compound  space group  system  functional  remark  result
(11-20) trigonal InBP2 surface  P3m1  5.4 Å slab  DFT (LDA)  -  density of states within about 0.2 eV of the Fermi level 0.385 states/eV per atom
Mn2SbBi  P-6m2  (11-20) surface, 4.2 Å film  DFT-PBE  -  density of states within about 0.2 eV of the Fermi level 0.692 states/eV per atom; spin polarisation near the Fermi level 2.51 %; largest spin moment on one atom 3.438 μB
(100) tetragonal Ga3PtY surface  I-4m2  4.1 Å slab  DFT-PBEsol  -  density of states within about 0.2 eV of the Fermi level 0.720 states/eV per atom
(100) tetragonal IrLaSi3 surface  I4mm  6.4 Å slab  RPBE  -  density of states within about 0.2 eV of the Fermi level 0.366 states/eV per atom
CoNi2Al3  P4/mmm  -  DFT (LDA)  -  density of states within about 0.2 eV of the Fermi level 0.494 states/eV per atom
(010) monoclinic NiPtGe2 surface  P2_1/c  8.9 Å slab  DFT-PBE  -  density of states within about 0.2 eV of the Fermi level 0.411 states/eV per atom
rhombohedral Mo2WNb2  R-3m  -  DFT-PBEsol  -  density of states within about 0.2 eV of the Fermi level 0.528 states/eV per atom
fcc Ag  -  -  DFT-PBEsol  -  density of states within about 0.2 eV of the Fermi level 0.263 states/eV per atom; mean Fermi velocity 14.19 10⁵ m/s
orthorhombic NiFeB2  Pmn2_1  -  DFT-PBEsol  doubtful  density of states within about 0.2 eV of the Fermi level 0.378 states/eV per atom
(100) tetragonal MoNb3CN2 surface  I4mm  8.7 Å slab  DFT-r2SCAN  -  density of states within about 0.2 eV of the Fermi level 0.526 states/eV per atom
(100) tetragonal FeLiP surface  P4/nmm  7.3 Å slab  WC  doubtful  density of states within about 0.2 eV of the Fermi level 0.763 states/eV per atom
(001) orthorhombic NiSi surface  Pnma  11.2 Å slab  DFT-PBEsol  -  density of states within about 0.2 eV of the Fermi level 0.400 states/eV per atom
(100) tetragonal ZrBrCl surface  P4/nmm  9.3 Å slab  DFT-PBE  -  density of states within about 0.2 eV of the Fermi level 0.920 states/eV per atom
(010) orthorhombic Ni2Pd3PtSi3 surface  Amm2  15.8 Å slab  DFT-r2SCAN  -  density of states within about 0.2 eV of the Fermi level 0.262 states/eV per atom
(100) tetragonal VTiO4 surface  P-42_1m  6.8 Å slab  DFT-r2SCAN  doubtful  density of states within about 0.2 eV of the Fermi level 0.216 states/eV per atom; spin polarisation near the Fermi level 99.10 %
Ti  -  film, in (111) orientation,, thickness ≈ 14 Å  DFT-PBE  -  density of states within about 0.2 eV of the Fermi level 1.893 states/eV per atom